DFT results

r2SCAN+rVV10 run on a-Sc2O3, one Kr atom, static geometry at the minimum-energy site of one simulation cell, centre 1.01 Å from the closest atom of the guest-free glass, closest contact Kr···Sc = 2.71 Å (remark: a learned potential made the glass; bonds of the glass change) finished: Bader charge of Kr = -0.01 e, largest displacement of an atom of the glass = 2.19 Å, strain energy of the glass = 2.22 eV, strain energy that stays once the gas is removed = 1.19 eV